First-principles data

crystal; symmetry; case; theory; remark; result
tetragonal BaTiO3; No. 99; point defect Mg_Ba; DD-RSH-CAM; "the perfect host is probably unstable at 0 K; the carriers may be the host's own; a charge may not be stable; a further charge may be stable"; max. stable charge state q 2 e
beta-Si3N4; -; Si_N–Al_Si center, 3-fold Si-coordinated N site, mean distance 1.74 Å, total magnetic moment 1 μB for q = -1 and 0 μB for q = -2; DD-r2SCAN; "one charge is never the lowest (negative U); the pair isn't bound at some charges; such values missed their lab check"; "vertical emission energy for radiative electron capture at charge state -1 1.84 eV; E_opt (vertical), electron photoionization to the conduction band from charge -2 3.90 eV; classical (Franck-Condon) emission energy for radiative hole capture at charge -2 3.06 eV; vertical excitation energy from the VBM to the defect level, initial charge state -1 5.11 eV"
amorphous indium zinc oxide with an atomic In:Zn ratio of 2:1; -; "In atom (with a share of the trapped electrons; neighbours O at 2.15, 2.23, 2.25 and 2.37 Å; nearest metal In at 3.02 Å; 3.83 Å from the defect) at interstitial H (charge -1; as a hydroxyl; nearest metals In at 2.6 Å, In at 2.8 Å, In at 2.8 Å, In at 2.8 Å and In at 3.2 Å)"; r2SCAN ΔSCF; "not checked against measurements; a learned potential made the glass; it may ionize in a larger cell; metals trap two of the electrons, and in HSE06 such forms are almost never as stable as charge +1; includes a lasting rearrangement of the glass; without the cell's charged background, about 0.2 eV higher per unit of positive charge"; In 3d chemical shift in binding energy, referenced to the average of all In sites in the defect-free film -0.03 eV
a-GaF3; -; reaction Ga(C2H5)2* + F* + Zn(C2H5)2(g) → Ga(C2H5)3* + ZnF(C2H5)(g) at a top Ga atom (originally bonded to 5 F), simulation cell with a 1.39 nm² cross-section parallel to the surface; ωB97M-V//r2SCAN+rVV10; "not checked against measurements; a state may be metastable; one site of one small amorphous model"; ΔE_uptake of the ligand 0.47 eV
interstitially incorporated Ge in amorphous Zr2Al2O7; -; charge q = +2, average of all cells; r2SCAN+rVV10 on r2SCAN geometries; "not checked against measurements; a learned potential made the glass; a lower path may be missing"; Em (10 Å, from lowest-energy site) 3.08 eV
SiGe (F-43m) with Be on 3.12% of the Ge sites (7.3×10²⁰ cm⁻³); -; ordered alloy, periodic array of neutral dopants, at the undoped r2SCAN lattice, no spin-orbit coupling; TASK on r2SCAN geometries; not checked against measurements; "rigid-band Fermi energy measured downward from the valence band edge of the dopant-free host at matched hole density 0.501 eV; rigid-band DOS at EF of the host at the same p-type carrier concentration 5e+21 per eV per cm³"
adsorbed cyclo[CH(SiH)CHCHCHCH] → adsorbed cyclopentadienyl + adsorbed SiH on MoSi2(110) in its tetragonal form, Mo/Si-terminated; -; -; rev-vdW-DF2; -; "d(Si–C) at the transition state for the bond being cleaved 2.43 angstrom; absolute value of the transition-state imaginary frequency, frozen slab 140 1/cm; Q_ads^TS (Bader, net) -0.93 e; zero-point vibrational energy correction to the forward reaction barrier -0.03 eV"
interstitial-type O defect near the boundary of non-crystalline HfO2 on non-crystalline InGa3Zn2O8; -; site in a-HfO2 at 0.7 Å from interface no. 1, bound to 1 O in the +2 state and to 2 Hf plus 2 Zn in the -2 state; DFT (r2SCAN); "one site in one model; includes a wider rearrangement of the stack; not converged with the cell's size; its depth differs with its charge; the same calculation in HSE06 missed its lab check"; effective U for charge state 0 0.56 eV
zincblende InP; No. 216; H_i–N_P center, charge 0, spin 1/2, about C3v symmetry, nucleus: P with 4 In at 2.55 to 2.56 Å, 6.34 Å from the atom with the most spin, mean of 3 alike; PBEsol on HSE06 geometries; -; integrated spin magnetization in the atom's Voronoi volume 0.018 electrons
amorphous indium gallium zinc oxide with an atomic ratio of In:Ga:Zn = 2:3:1; -; "In atom (neighbours O at 2.07, 2.09, 2.09, 2.16 and 2.59 Å; nearest metal Ga at 3.04 Å; 1.97 Å from the defect) at an O vacancy (charge +1; the missing O was bonded to 1 In and 2 Ga; nearest metals Ga at 1.8 Å, In at 2.0 Å, Ga at 2.2 Å, Zn at 3.0 Å and In at 3.2 Å)"; LAK on r2SCAN geometries; "a learned potential made the glass; this form is never the stable one in HSE06"; "site-projected s spin magnetisation (PAW sphere) 0.025 electrons; spin-up minus spin-down p occupancy of the atom's PAW sphere 0.036 electrons; d-orbital spin population in the atom's PAW sphere 0.015 electrons"
4H-SiC; P63mc; Si on C's site next to Ti on Si's site, 4H polytype, charge -1, spin 1/2, on the quasi-cubic site of C and the quasi-cubic site of Si, about Cs symmetry, nucleus: Ti with 4 C at 1.98 to 2.36 Å and 3 Si at 2.35 to 2.64 Å, part of the defect and with the most spin; PBEsol on HSE06 geometries; -; integrated spin magnetization in the atom's Voronoi volume 0.442 electrons
diamond-cubic Ge; Fd-3m; B on Ge's site next to Sb on Ge's site, at the measured lattice, charge 0, C3v symmetry; hybrid DFT (HSE06); -; ⟨d(B–Ge)⟩ (defect B, 3 neighbors, 64-site cell, 1 k-point) 2.137 angstrom
Ga in place of one Si atom 0.4 Å below the Sc-terminated ScSi(010) surface; -; axes c < a < b; rev-vdW-DF2; run without spin, though it may be magnetic; "h_Ga above the clean-surface top atomic plane -0.25 angstrom; Ga off-centering distance 0.14 angstrom; nearest-neighbor Ga–Si distance 2.55 angstrom; nearest-neighbor Ga–Sc distance 2.75 angstrom; Bader charge on Ga -1.07 e; maximal displacement magnitude among host atoms 0.04 angstrom"
monoclinic ZrO2; P21/c; Hf on Zr's site next to interstitial O, charge -1, spin 1/2, about C1 symmetry, nucleus: O with 3 Zr at 2.05 to 2.16 Å, 2.51 Å from the atom with the most spin; r2SCAN on HSE06 geometries; "this charge is never the stable one; in a test radical the isotropic part was over 25% off the all-electron value"; "isotropic ¹⁷O HFCC -10.5 MHz; ¹⁷O anisotropic hfi parameter (A∥ − a)/2 -6.91 MHz"
tetragonal InAlP2; No. 115; point defect Br_P, chemical potentials referenced to the elemental phases; r2SCAN with HSE06 band edges; not checked against measurements; "defect formation energy with EF halfway between the VBM and CBM 1.14 eV; q minimizing the formation energy E_f(q) at EF = Eg/2 above the VBM 2 e"
bare zinc-blende ZnS(110); -; "etch step *ZnBr + HBr(g) → *ZnBr-Br + H (on 1 S), where Br is shared with Zn (HBr splitting its H-Br bond; once the site has reacted with 1 HBr), 1.22 nm² cell"; RPBE//r2SCAN+rVV10; "not checked against measurements; a higher saddle may lie on the way; the saddle covers only a later part of the step; the saddle covers only part of the step"; Ea,rev 0.32 eV
hexagonal La2O3; No. 164; Vac_La–Hf_La center, O site (4 × La, 2.37–2.45 Å), q = -2; DFT (r2SCAN); such values missed their lab check; "initial-state chemical shift of the oxygen 1s binding energy, referenced to the perfect lattice, for the atom with the higher value of 2 distinct kinds lying 3.5 Å from the centre of the defect 0.14 eV; ΔEB(O 1s) w.r.t. perfect bulk (initial-state approx., 1 atom, 3.8 Å from defect center) -0.40 eV; ΔEB(O 1s) w.r.t. perfect bulk (initial-state approx., 1 atom, 3.9 Å from defect center) -0.49 eV; ΔEB(O 1s) w.r.t. perfect bulk (initial-state approx., 1 atom, 4.0 Å from defect center) 0.03 eV; ΔEB(O 1s) w.r.t. perfect bulk (initial-state approx., 1 atom, 4.8 Å from defect center) -0.23 eV; ΔEB(O 1s) w.r.t. perfect bulk (initial-state approx., 1 atom, 4.9 Å from defect center) -0.42 eV"
cubic HfC; No. 225; solute Co atoms, chemical potentials bounded by the elemental phases or spontaneous vacancy formation, competing compounds not considered; RPBE on r2SCAN geometries; "the same calculation in r2SCAN missed its lab check; this route is in doubt"; "Hf-rich equilibrium activation enthalpy of diffusion via V_Hf, with its most stable site as the zero of energy 10.53 eV; Q (V_C mechanism, equilibrium, Hf-rich, from the most stable site) 2.01 eV; Q (V_Hf mechanism, equilibrium, C-rich, from the most stable site) 8.51 eV; C-rich equilibrium activation enthalpy of diffusion via V_C, with its most stable site as the zero of energy 4.47 eV"
single B atom adsorbed on monolayer 1T-SnS2; -; -; DFT-PBEsol; not checked against measurements; adsorption energy relative to the free atom (negative = bound) -6.022 eV
reaction Ir(hfac)(CO)2* → Ir(CF3C(O)CC(CF3)O)(CO)2* + H* on Ir(100); -; hfac: hexafluoroacetylacetonate; rev-vdW-DF2; this method puts whole depositions too far uphill; surface reaction energy ΔE, each adsorbate in its own cell -0.43 eV
MgZnO2 (Pmc21) with 12.5% of the Mg sites occupied by Sb (2.6×10²¹ cm⁻³); -; ordered alloy, periodic neutral dopants, undoped r2SCAN lattice, site symmetry m, no SOC; TASK on r2SCAN geometries; "not checked against measurements; the host is distorted throughout the cell; another form is close in energy, and other methods may prefer it; one dopant per cell can't show mixed charge states"; host-band free-carrier count per dopant 0.00
rhombohedral Bi2Te3; R-3m; Mg on Bi's site, in the growth that favours it most, with chemical potentials relative to the elements of -1.96 eV for Mg and -0.54 eV for Bi; r2SCAN+rVV10 with HSE06 band edges + a hydrogenic model with r2SCAN's band mass; not checked against measurements; defect formation energy at the valence band maximum (q = 0) 0.66 eV
cubic AlAs; No. 216; constant hydrostatic P = 4 GPa, tension ∥ [111], other σij relaxed, σ and ε referenced to the state under P alone; HSE06 on r2SCAN geometries; on a coarse k-mesh that may miss the band edges; Eg at σ_max(r2SCAN) 0.46 eV
cubic Y2O3; No. 206; Zr_Y–Ge_Y center, lowest-energy structure taken separately for each charge; DD-r2SCAN; not checked against measurements; "minimum eigenvalue of the elastic dipole tensor P(q = -2), electron chemical potential at the VBM (positive for a defect that expands the host) -2.3 eV; median eigenvalue of Pij for q = -2 and EF = Ev (positive = lattice expansion) 7.6 eV; P1 in the -2 charge state for EF = Ev (elastic dipole principal values ordered P1 ≥ P2 ≥ P3, positive for dilatation of the crystal) 9.0 eV"